Computed values

compound & space group & case & functional & remark & result & experiment \\
\hline
NbFeSb half-Heusler & - & temperature: 300, bands: hse06, carriers: electrons, doping: 19 & phonons at Γ and the response to a field (r²SCAN) & - & AMSET input static dielectric constant ε$_{0}$ 40.9; ħω_po 44 meV & - \\
double perovskite Sr$_{2}$CaWO$_{6}$ & #14 & - & HSE06 & - & formation energy per atom -2.84 eV/atom & - \\
Fe$_{2}$Pd$_{6}$Cu & #69 & - & r²SCAN, from the optical spectrum & - & intraband plasma energy ħω_p 5.72 eV & - \\
NbVO4 & I41md & - & r²SCAN+U+rVV10 & - & bulk modulus 227 GPa & - \\
PbIn$_{2}$S$_{4}$ & #62 & - & r2SCAN & - & optical permittivity ε$_{opt}$ 9.15; frequency of the lowest-lying optical mode 24 cm-1; maximum phonon frequency ω$_{max}$ at Γ (with NAC) 328 cm-1; refractive index for light polarised along the slowest principal axis 3.03; average transverse effective charge of indium 3.99 e & - \\
KNi$_{2}$CoO$_{6}$ & #12 & - & r²SCAN+U & - & computed lowest direct bandgap 1.98 eV & - \\
Ti$_{3}$GeC$_{2}$ & #194 & - & r2SCAN & - & bulk modulus 188 GPa & bulk modulus = 179 GPa (anvil cell compression) \\
Ca4HfTi3Si4O20 & P-1 & - & PBE0 & - & computed energy gap 5.70 eV & - \\
PaNi4As2 & P42/mnm & - & r2SCAN & - & average volume per atom 14.0 Å^3/atom & - \\
Ti$_{9}$O$_{2}$N$_{4}$ & #165 & - & r²SCAN, from the optical spectrum & - & intraband plasma energy ħω_p 2.81 eV & - \\
C15 MgCu$_{2}$ & - & - & r2SCAN & - & calculated density 5.97 g cm⁻³; energy relative to competing phases -56 meV atom⁻¹; atomisation energy per atom 3.29 eV/atom; total density of states (TDOS) at E$_{F}$ 0.39 per eV per atom & density = 5.7924 g/cm³ (single crystal, 200 K) \\
LiMoOsIr & #216 & - & r²SCAN+rVV10 & - & shear modulus 120 GPa; Young's modulus 313 GPa & - \\
HgS & P3121 & wavelength: 193 & HSE06 with independent particles, at long wavelengths & - & independent-particle refractive index n(λ → ∞) from the HSE06 band structure 2.37; long-wavelength birefringence in the independent-particle approximation with HSE06 bands 0.204 & refractive index = 2.8 (α (cinnabar, hexagonal)), size of the birefringence = 0.35 (cinnabar, at 589 nm, uniaxial positive) \\
Ba4Bi3HgO12 & R-3 & - & r²SCAN+rVV10 & - & formation energy per atom -1.95 eV/atom & - \\
Sc$_{3}$HfN$_{3}$ & #217 & - & r2SCAN & - & bulk modulus 166 GPa & - \\
Y2W3O12 & R-3c & - & r2SCAN & - & bulk modulus 49 GPa & - \\
Ag2ZnSiO4 & Pc & - & an optimally tuned hybrid (PBE-based) & - & tuned fraction of short-range exact exchange 42.0 %; Wannier function spread (tuning orbital) 0.73 Å² & - \\
AlSiS$_{3}$ & #148 & temperature: 300 & Boltzmann equation in r²SCAN+rVV10 & - & average lattice thermal conductivity at 300 K (r2SCAN+rVV10) 13.4 W/(m·K); minimum over directions of the lattice thermal conductivity κ$_{l}$ at 300 K from r2SCAN Boltzmann transport 2.71 W/(m·K); κ$_{ph}$ anisotropy ratio (max/min, 300 K, r2SCAN-BTE) 6.92; mean relative phonon linewidth at 300 K (BTE, r2SCAN) 1.11 %; fractional contribution of intermode tunnelling to κ$_{ph}$ at T = 300 K from the phonon Boltzmann equation in r2SCAN 1.82 % & - \\
K$_{6}$NaGeVO$_{8}$ & #4 & - & r2SCAN & - & mean sound velocity (Debye average) 2.49 km s⁻¹; longitudinal sound velocity along the fastest direction 4.79 km s⁻¹; minimum acoustic velocity v$_{min}$ over all propagation directions 1.86 km s⁻¹; acoustic impedance Z (polycrystal) 11.2 MRayl; κ$_{min}$ (Cahill, 300 K) 0.65 W/(m·K) & - \\
SmCu3FeHfTi2O12 & P-1 & temperature: 300 & Boltzmann equation in PET-OMat, on a structure that the potential relaxed and DFT didn't & - & average κ$_{L}$ at 300 K (MLIP, BTE) 2.28 W/(m·K); κ$_{ph}$ at 300 K along the most thermally conductive direction, from the BTE using a machine learning potential (MLP) 2.79 W/(m·K); lattice thermal conductivity along the least conductive direction at 300 K (BTE, machine-learned potential) 1.95 W/(m·K); κ$_{L}$ anisotropy (max/min) at 300 K from the phonon BTE with an ML potential 1.43; mean phonon thermal conductivity κ$_{ph}$ at 300 K for isotopically pure material (Boltzmann transport, machine-learned force field) 2.29 W/(m·K); mean frequency-normalised phonon linewidth at 300 K from MLIP-based Boltzmann transport 5.55 % & - \\
Ca2In2N & R-3m & - & r²SCAN+rVV10 & - & hyperbolic bandwidth 1.05 eV; C*$_{ab}$ 9; CIELAB L* 85; CIELAB a* -1; CIE 1976 colour parameter b* 9; minimum plasma energy over polarizations 0.42 eV & - \\
BaCu$_{2}$O$_{4}$ & #88 & (001) surface & r²SCAN+rVV10 & may be polar & surface energy γ 1.62 J/m^2 & - \\
NaGa$_{3}$SnP$_{4}$ & #156 & temperature: 300, mass of: Na, mass: 6.9 & Boltzmann equation in PET-MAD, on a structure that the potential relaxed and DFT didn't, with Na's mass set to 6.9 & - & orientationally averaged κ$_{ph}$ at T = 300 K from the BTE with a machine-learned force field and an artificial mass for one element 10.35 W/(m·K); largest eigenvalue of the κ$_{l}$ tensor at 300 K (Peierls–Boltzmann equation, machine-learned force field, mass of one species rescaled) 14.62 W/(m·K); lowest directional κ$_{L}$ at 300 K from the phonon Boltzmann transport equation using a machine-learning interatomic potential, with one element's mass modified 1.82 W/(m·K); ratio of κ$_{ph}$ along the most conductive direction to that along the least conductive at 300 K with one element assigned a different mass (Boltzmann transport, ML force field) 8.04; average isotopically pure lattice thermal conductivity at 300 K (BTE, machine-learning potential, atomic mass of one element changed) 10.99 W/(m·K); average phonon linewidth-to-frequency ratio at 300 K from the Boltzmann transport equation using a machine-learned potential with the mass of one element altered 1.01 % & - \\
ordered Ga$_{0.5}$Al$_{0.5}$F$_{2}$ & #9 & (100) surface & r2SCAN & - & VBM depth below vacuum 4.21 eV & - \\